Computed values

Zr₂SrBaO₃N₂ (P4mm, tetragonal); r²SCAN; volume: 15.9 A^3/atom
UScO₄ (P4/mmm, tetragonal); r²SCAN; volume: 11.7 A^3/atom
Cs₃Bi (cesium bismuthide) (Cmcm, orthorhombic); GGA-PBE; volume: 64.8 A^3/atom
SrAgSF (P4bm); r²SCAN+rVV10; volume: 18.6 A^3/atom